compound & space group & system & method & remark & result \\
\hline
Ru(0001) (clean surface) & - & reaction [C5H9O2]* + Ru(EtCp)2 → EtCp* + [C5H9O2]Ru(EtCp)* (Ru(EtCp)2 = bis(ethylcyclopentadienyl)ruthenium) at a full inhibitor layer of pivalic acid (bound by tBuCOOH → C5H9O2* + ½ H2; 3.8 per nm²), supercell area 1.57 nm², p$_{gas}$ = 10 Pa & transition-state theory on optB88-vdW//r2SCAN+rVV10 & not checked against measurements; from a constrained structure, not a true saddle; with estimated vibrations & log10 of the rate constant from the adsorbed state in s⁻¹ at 250 °C -39.7 \\
dissociative electron attachment to gas-phase TiF(OH)$_3$ yielding F⁻ and Ti(OH)$_3$ & - & - & CCSD(T)//ωB97X-D3(BJ) & not checked against measurements & thermochemical onset at 0 K 2.50 eV \\
tetragonal (P4mm) BaTiO$_3$(001) sandwiched between SrO-terminated SrRuO$_3$(001) electrodes under short-circuit conditions & - & 17 cation planes thick, ending in TiO2, cubic perovskite SrRuO3 strained to fit the film, abrupt single-domain model, with Al in place of all the outermost cations at its top interface, polarized toward the top interface, reached by spontaneous reversal from the opposite polarity & RPBE on r2SCAN+rVV10 geometries & not checked against measurements; sensitive to spin & out-of-plane internal field E$_{int}$ in the film (positive if parallel to the polarization) -0.2 MV/cm \\
an O vacancy holding one H in amorphous In-Ga-Zn oxide (In:Ga:Zn = 2:1:1) & - & charge -1, with H bonded to Ga at 1.63 Å, Ga at 1.79 Å, and 2.41 Å from the nearest O & r2SCAN meta-GGA & a learned potential made the glass; this method's wavenumbers just missed their lab check & harmonic ν$_{max}$ of H 1743 1/cm; net Bader charge of H -0.45 e \\
W(110) (clean surface) & - & (cyclopentadienyl)tris(dimethylamido)hafnium adsorbed on a full inhibitor layer of HCOOH (bound by HCOOH → CHO2* + ½ H2; 7.4 per nm²), less one molecule per cell,, slab cell with a surface area of 1.48 nm² & transition-state theory on optB88-vdW//r2SCAN+rVV10 & not checked against measurements; with estimated vibrations & Arrhenius E$_{des}$ for intact molecular desorption at 250 °C 1.06 eV; log10(k$_{des}$/s⁻¹) for molecular desorption at 150 °C 6.4; log10(k$_{des}$/s⁻¹) for molecular desorption at 250 °C 8.9; log10(k$_{des}$/s⁻¹) for molecular desorption at 350 °C 10.5 \\
bare m-HfO$_2$(001) surface & - & O atom (in C5H7O2; bonded to C, and to 2 Hf of the surface) of reacted acetylacetone (enol) (split into C5H7O2 (on Hf) and H (on O)), surface concentration Γ = 0.95 nm⁻² & PBEsol ΔSCF on r2SCAN+rVV10 geometries & not checked against measurements; the surface is metastable, as it has a lower form; other products may be lower & chemical shift ΔE$_b$ of the O 1s photoelectron line against C-bonded O in acetylacetone vapour 0.98 eV \\
amorphous In-Ga-Zn oxide (In:Ga:Zn = 4:1:1) & - & O atom (bonded to 2 In and 2 Zn at 1.94 to 2.19 Å), defect-free, quenched sample 2 & r2SCAN meta-GGA & such values missed their lab check; a learned potential made the glass & oxygen-17 quadrupolar coupling C_Q -3.15 MHz; quadrupolar asymmetry parameter η$_Q$ 0.37 \\
H$_3$O⁺-promoted hydrolysis of the B-F bond of [B(OH)$_2$F-F]⁻ in water & - & reactants plus 3 explicit H2O, etchant conc. 1 M, dissociative mechanism & DLPNO-CCSD(T)/CBS//B3LYP-D4 plus ωB97M-V/SMD solvation & this method missed its lab check & G(reactant complex) − G(separated reactants) at 25 °C -3.1 kJ mol⁻¹; Gibbs energy of the first transition state relative to the separated reactants (B-F breaks and H transfer, 25 °C) 49.9 kJ/mol; intermediate-state free energy ΔG measured from the separate reactants at 25 °C (bond ruptured, nothing bound in its place) 22.2 kJ mol⁻¹; G$_{rel}$(TS2) at 25 °C (B–O bond making, isolated reactants = 0) 46.6 kJ mol⁻¹; ΔG of the product complex vs. separated reactants (25 °C) 21.8 kJ mol⁻¹ \\
Pt(111) with a terrace F coverage of 8.4 nm⁻² & - & etch step *PtF3 + *F → PtF4(g) (the Pt is an adatom, and takes F from the terrace), A = 1.07 nm² per surface cell & RPBE//r2SCAN+rVV10 & not checked against measurements; a higher saddle may lie on the way & reverse barrier from the adsorbed products 0.81 eV \\
gaseous Si(NMe2)3(OMe) & - & name: tris(dimethylamino)(methoxy)silane & ωB97X-D3(BJ) & - & Si partial atomic charge (Hirshfeld) 0.48 e; net Hirshfeld charge of each dimethylamido group -0.11 e; Hirshfeld fragment charge of CH3O -0.15 e \\
single gas-phase pair of neutral Al and Kr atoms & - & most stable electronic state found, E = 0 for the dissociated atoms & scalar-relativistic ωB97M-V & not checked against measurements & E$_{int}$ at R = 3 Å 0.088 eV; E$_{int}$ at R = 3.25 Å 0.011 eV \\
single Co atom on unsupported monolayer hexagonal BN with one B vacancy at 2% equibiaxial tensile strain & - & - & rev-vdW-DF2 on r2SCAN+rVV10 geometries & the same calculation in r2SCAN+rVV10 missed its lab check & adsorption energy at the most stable site, relative to the isolated atom (positive = bound) 8.55 eV; E$_{TS}$ (through-sheet penetration, free atom = 0) -8.01 eV; energy at the most stable site relative to an adatom on the pristine sheet -7.93 eV; transition-state energy for passing through the sheet, relative to an adatom on the pristine sheet -7.38 eV \\
GaN & - & Fe$_{\mathrm{i}}$, in the lowest-energy configuration along its migration path & r2SCAN meta-GGA & the supercell may bias an open shell's anisotropy; not checked against measurements & lowest eigenvalue of the elastic dipole tensor in charge state +2, with the Fermi level at the VBM (positive for lattice expansion) 15.4 eV; middle eigenvalue of the elastic dipole tensor, charge state +2, E$_F$ at the valence band maximum (positive for lattice expansion) 19.5 eV; highest elastic dipole principal value for the defect with charge +2, Fermi level at the top of the valence band (expansion positive) 19.5 eV \\
wurtzite AlN with Ga on 8.33% of the cation sites and Y on 8.33% of the cation sites & - & stress-free, one quasi-random Al40Ga4Y4N48 cell & DFT-LDA & the same calculation in r2SCAN+rVV10 missed its lab check & electromechanical coupling coefficient k_t² 8.7 % \\
Si & - & As$_{\mathrm{Si}}$-F$_{\mathrm{i}}$ complex, charge +1, spin 1/2, about Cs symmetry, nucleus: Si with 4 Si at 2.34 to 2.35 Å, 5.59 Å from the atom with the most spin & r2SCAN on HSE06 geometries & this charge is never the stable one; probably depends on the cell's size; the isotropic part lacks core polarization & isotropic ²⁹Si hyperfine parameter A$_{iso}$ -19.4 MHz; silicon-29 dipolar hyperfine coupling constant (A∥ − A$_{iso}$)/2 -1.20 MHz \\
*AlBrI → *AlI + *Br on Al$_3$Ti(110) (Al-terminated) & - & - & optB88-vdW//rev-vdW-DF2 & the same calculation in rev-vdW-DF2 missed its lab check; the top lies below the separated reactants or products & transition-state energy relative to the adsorbed reactant 0.33 eV \\
amorphous SiO2 with 4.1 OH per nm² & - & C atom (in a molecule with no bond to the surface; bonded to 2 H, O and C; C-O 1.43 Å, C-C 1.51 Å; one of 2 alike) of intact adsorbed (3-aminopropyl)triethoxysilane, coverage 0.69 per nm² & PBEsol ΔSCF on r2SCAN+rVV10 geometries & its lab check passed, but had no case like this; one small patch, and a learned potential made the glass; the surface is metastable, as it has a lower form & carbon 1s ionisation energy referred to the adsorbate-free surface's vacuum level after calibration against a single measured line 292.42 eV \\
SnO$_2$ (tetragonal, P42/mnm) with 1.56% Cl occupancy of the O site (8.6×10²⁰ cm⁻³) & - & periodic doping, neutral dopants in a C$_{2v}$ configuration, cell held at the pristine r2SCAN size and shape, no spin-orbit interaction & TASK on r2SCAN geometries & the same calculation in HSE06 missed its lab check; another form is close in energy, and other methods may prefer it & Burstein–Moss shift ΔE$_{BM}$ (undoped host, rigid bands, same electron concentration) 1.202 eV; optical effective mass m*$_{opt}$ from rigidly filling the undoped host's conduction band with as many electrons 0.388 m_e; unscreened Drude plasma frequency of the pure host with equivalent rigid-band electron doping 1.75 eV \\
amorphous In-Ga-O with In:Ga = 1:2 & - & O atom (neighbours Ga at 1.85 Å (which has 4 O), Ga at 1.87 Å (4 O), Ga at 1.91 Å (4 O); 2.35 Å from the defect) at an O vacancy (charge +2; the missing O was bonded to 4 Ga; nearest metals Ga at 2.1 Å, Ga at 2.1 Å, Ga at 2.1 Å, Ga at 2.2 Å and Ga at 3.3 Å) & HSE06 on r2SCAN geometries & such values missed their lab check; a learned potential made the glass & oxygen-17 quadrupolar coupling C_Q 6.80 MHz; quadrupolar asymmetry parameter η$_Q$ 0.36 \\
ZnInGaO$_4$ & R3m & Ir$_{\mathrm{Ga}}$, dopant-favourable growth limit, (Δμ_Ir, Δμ_Ga) = (0, -3.27) eV with respect to the elements & r2SCAN with HSE06 band edges & the defect may not keep this charge in a larger cell; not checked against measurements & formation energy (charge -2, Fermi level at VBM) 9.27 eV \\
aqueous cleavage of the Zn-O bond of Zn(OH)(H2O)2-OZn(OH)(H2O)2 (a cluster model of an oxide of In, Ga, Zn or Sn, such as IGZO or ITO) by F⁻ & - & 1 M etchant, 3 more waters treated explicitly, bond from the metal to the incoming group forms first & r2SCAN-D4/SMD//B3LYP-D4 & this method missed its lab check; the metal has fewer neighbors than in many solids, so may react far more easily than its film; the metal may hold too few waters; ωB97M-V's barriers on metals are below measured ones; forms with a further bridge, which can be much lower, were left out & Gibbs energy of activation at 25 °C taken as the largest increase from the reactants or any preceding minimum 29.5 kJ mol⁻¹; log10 of the Eyring rate constant per bond (s⁻¹) at 25 °C and 1 M etchant 7.6 \\
oxygen vacancy with incorporated nitrogen near the interface of amorphous SiO$_2$ on amorphous InGaZnO$_4$, model 2 & - & 0.5 Å from interface 2 on the amorphous InGaZnO$_4$ side & HISS & one site in one model; the same calculation in HSE06 missed its lab check & (+1/-1) charge transition level above the a-InGaZnO$_4$ VBM 1.99 eV \\
C at the coincidence interface of Rh(111) with Ti(0001) & - & one solute atom per 1.00 nm², matched at 16:13 surface cells, rotated by 13.9°, Ti strained by 1.6% and 1.6% & GGA-PBEsol & not checked against measurements; an idealized interface, with no sites tried inside the Ti; a lower structure may exist & energy change on moving the solute from an interstitial site in bulk Rh to the most stable segregation site -0.66 eV \\
aqueous reaction Si(NHSiH$_3$)(OSiH$_3$)(OH)-NHSiH$_3$ + H$_3$O⁺ (acid hydrolysis of the Si-N bond, silicon oxynitride cluster model) & - & 3 additional explicit water molecules, 1 M etchant, associative mechanism & ωB97M-V/C-PCM//B3LYP-D4 & this method missed its lab check; in ωB97M-V/SMD it lies below a neighboring minimum, so is no barrier from that side & relative Gibbs energy of TS2 (hydrogen transfer, 25 °C, separated reactants as zero) 41.6 kJ mol⁻¹; free energy of the third activated complex (H transfer) relative to the sum of the individual reactant free energies at 25 °C 48.5 kJ mol⁻¹ \\